1. Ta5V4Mo (space group Cm): r2SCAN+SOC electronic density of states near the Fermi level (within about 0.4 eV) 1.327 states/eV per atom